Simulation summary

The (1 0 1) face of SrCo2Ge2 (space group I4/mmm, tetragonal) (3.7 Å slab) was studied in DFT-PBEsol, where its work function φ equals 4.63 eV.

C_N (next to 6 Ti) in ZrTi3Nb2N6 (space group P4/mmm, tetragonal) (16.7% C doping) was studied in DFT (LDA), where its electronic DOS in a window of about ±0.4 eV centered on the Fermi energy equals 0.375 states/eV per atom.

The (1 0 0) face of anhydrite II (anhydrous calcium sulfate) (10.5 Å slab) was studied in SevenNet-0 (machine-learned potential), where its specific surface energy equals 0.24 J/m^2.

Within DFT-PBEsol, Mg3ZnGe4Te12 (space group Pm, monoclinic) (remark: doubtful: the cell and its end members may not have kept one structure) is found to have an alloy formation enthalpy from the Pm parent compounds MgGeTe3 and ZnGeTe3 of 2.921 meV atom⁻¹.

Within PET-OMat-S (machine-learned potential), Nb2VB3 (space group I4/mmm, tetragonal) is found to have a bulk modulus of 231 GPa.

Within PET-MAD-S 1.6 (machine-learned potential), Cs2AgInClF5 (space group I4mm) is found to have a bulk modulus of 34 GPa.

Within DFT-PBEsol, Zn_Li in LiNbS3 (space group R-3, rhombohedral) (site fraction 1/6) is found to have an a-axis length of 6.103 Å, a c-axis length of 17.29 Å, an avg. dopant–NN distance (6 neighbors) of 2.510 Å and a lattice volume change on a per-atom basis of -1.555 %.

Within DFT-PBE, Ni substituting for Pt in TiPtSi (space group F-43m) (1 in 8) is found to have an a-axis length of 5.860 Å, an avg. dopant–NN distance (8 neighbors) of 2.464 Å and a lattice volume change on a per-atom basis of -1.845 %.

Within DFT-PBE, a sheet of Bi2ScIn3Sb2Te12 is found to have a ⟨d_NN⟩ of 2.963 Å, a thickness between the outermost atoms of 7.316 Å, an a-axis length of 8.657 Å, a lattice constant b of 14.97 Å, an average distance d_avg from In to the 6 nearest atoms of 3.064 Å and an average distance d_avg from Sc to the 6 nearest atoms of 2.965 Å.

Within MS2, a sheet of VCrBr5Cl is found to have a largest atomic spin magnetic moment of 2.724 μ_B.

Within DFT (LDA), Zn2SeS (space group Cm, monoclinic) is found to have a volume per atom of 20.2 A^3/atom.

Ruddlesden-Popper dibarium stannate (space group I4/mmm, tetragonal) was studied in vdW-DF-cx, where its formation energy per atom equals -2.60 eV per atom.

Within DFT-PBE, Ga_Al in A15 Mo3Al (space group Pm-3n, cubic) (site fraction 1/8) is found to have a substitution energy of 0.27 eV.

Within PBE+D3(BJ), a sheet of NbWS2Se2 (space group Cm, monoclinic) (thickness of 4 layers) (remark: doubtful) is found to have a work function φ of 5.38 eV.

Ga6AsSb5 (space group Pm, monoclinic) was studied in DFT-PBEsol, where its calculated energy separation between the highest filled and lowest empty states equals 0.000 eV.

A sheet of NbWS4 (space group Pm, monoclinic) (1L) was studied in DFT (LDA), where its electronic DOS in a window of about ±0.2 eV centered on the Fermi energy equals 0.490 states/eV per atom.

Within DFT-HSE06, the (100) surface of HfTiO4 (space group I-4m2) (3.9 Å film) is found to have a calculated bandgap energy of 5.39 eV. As measured, HfTiO4 (orthorhombic, Pbcn) has an optical gap of 3.42 eV (film, annealed, indirect allowed transition, XPS Hf:Ti 0.38:0.62, optical absorption).

Within DFT-PBE, the (11-20) face of WRu (space group R-3m, rhombohedral) (5.5 Å slab) is found to have an electronic DOS in a window of about ±0.2 eV centered on the Fermi energy of 1.123 states/eV per atom.

Within DFT-PBE, a neutral Ca-on-Cu antisite in CaCuO2 (space group P4/mmm) (32-atom cell) is found to have an electronic DOS in a window of about ±0.4 eV centered on the Fermi energy of 0.161 states/eV per atom.

Ta_Nb^× in Ta3Nb2C5 (space group C2/m, monoclinic) (relative to the pure elements, supercell of 30 atoms) was studied in DFT-r2SCAN (remark: doubtful: it includes the strain energy of another functional's geometry), where its E_f equals -0.03 eV.

Within DFT-HSE06, Sn_As in CaMg2As2 (space group P-3m1, trigonal) (site fraction 1/12) is found to have a calculated width of the largest electronic gap close to E_F of 1.302 eV and a calculated energy separation between the highest filled and lowest empty states of 0.000 eV.

The (001) surface of HfO2 (space group Pbca) (5.1 Å film) was studied in DFT-PBEsol, where its ionization potential equals 7.34 eV.

Within r²SCAN+rVV10, a sheet of LuTlPI (space group R3m, rhombohedral) (thickness of 3 layers) (remark: doubtful) is found to have an ionization potential of 5.57 eV.

The (010) surface of Zr2Ti2NbN5 (space group Immm) (8.8 Å film) was studied in DFT-PBE, where its electronic DOS in a window of about ±0.2 eV centered on the Fermi energy equals 0.394 states/eV per atom.

Within PET-OMat-S (machine-learned potential), Sb_Sn in shandite-type Co3InSnS2 (site fraction 1/4) is found to have a substitution energy of 0.43 eV.

The (1 1 0) face of V2CN (space group P4/mmm, tetragonal) (10.3 Å slab) was studied in DFT (LDA), where its work function φ equals 4.58 eV.

Within AM05, a (10-10) film of elemental ruthenium (Ru) (~12 Å thick, outermost Ru replaced by Ir) is found to have an electronic DOS in a window of about ±0.2 eV centered on the Fermi energy of 1.077 states/eV per atom.

A sheet of 1T-titanium(IV) telluride (space group P-3m1, trigonal) (1L) was studied in DFT-PBE, where its electronic DOS in a window of about ±0.2 eV centered on the Fermi energy equals 0.486 states/eV per atom.

Mo4AlCrN6 (space group R3, rhombohedral) was studied in DFT-PBE, where its electronic DOS in a window of about ±0.4 eV centered on the Fermi energy equals 0.393 states/eV per atom.

The (100) surface of RuVO4 (space group Cmmm) (9.8 Å film) was studied in DFT-PBEsol, where its work function φ equals 5.29 eV.

Within MACE-MPA-0 (machine-learned potential), MnNi3Al4 (space group P4/mmm, tetragonal) is found to have a formation energy per atom of -0.56 eV per atom.

Within DFT-PBE, the (11-20) surface of In2Ga2AlP5 (space group R3m) (4.0 Å film) is found to have an EA of 3.67 eV.